Calculations on a free-standing (101) film of 8 cation layers cut from polar orthorhombic (Pca21) HfO2 (polar axis c, with 1 × (O replaced by NH) on each face per 36 Å² cell) with HSE06 on r2SCAN+rVV10 geometries (remark: not checked against measurements; it may have no barrier to the lower form; sensitive to the arrangement of H; only metastable; the k-mesh can miss a band edge) yield a surface ionization energy at the positive end of the polarization of 4.94 eV, an IP (P⁻ surface) of 6.89 eV, an E_vac − E_CBM at the positive polar face of 1.44 eV, a P− surface electron affinity of 3.39 eV and a calculated energy gap (counting any surface states) of 3.50 eV.
Calculations on a vacuum-separated ZrO2 (101) slab containing 8 cation planes and constructed from the non-centrosymmetric orthorhombic structure (space group Pca2_1) (polar c axis, coverage of 4 H2O per 37 Å² on each face) with one-shot HSE06 on r2SCAN+rVV10 orbitals and geometries (remark: this method missed its lab check; it may have no barrier to the lower form; some molecules are loosely bound and turn easily; sensitive to the arrangement of H; only metastable; the k-mesh can miss a band edge) yield an ionisation energy from the bulk band edge (polarisation's positive face) of 5.36 eV and an ionization energy (IE) from the bulk VBM at the face with negative polarization charge of 8.27 eV.
Calculations on an unsupported ultrathin film of alpha-phase Al2O3 (corundum, R-3c) consisting of 8 cation layers parallel to (01-12) (hkl in the 4.8 × 4.8 × 13.0 Å cell setting, 3 H2O/24 Å² adsorbed on each face) with one-shot HSE06 on r2SCAN+rVV10 orbitals and geometries (remark: this method missed its lab check; some molecules are loosely bound and turn easily; sensitive to the arrangement of H; the k-mesh can miss a band edge) yield a mean bulk-based ionization potential (IP) of the top and bottom surfaces of 7.10 eV.
With one-shot HSE06 on r2SCAN+rVV10 orbitals and geometries, we obtain for an unsupported (-111) nanosheet comprising 5 cationic layers of m-Hf0.5Zr0.5O2 (P21/c) (alternating Hf and Zr planes, +1.5% biaxial strain, clean surfaces) (remark: this method missed its lab check; the k-mesh can miss a band edge) a mean bulk-based ionization potential (IP) of the top and bottom surfaces of 7.83 eV.
With one-shot HSE06 on r2SCAN+rVV10 orbitals and geometries, we obtain for a freestanding (101)-oriented rutile TiO2 (P42/mnm) film 6 cation layers thick (2×1 cell, with 1 × (O replaced by 2 F) on each face per 50 Å² cell) (remark: this method missed its lab check; the k-mesh can miss a band edge) a mean bulk-based ionization potential (IP) of the top and bottom surfaces of 8.34 eV.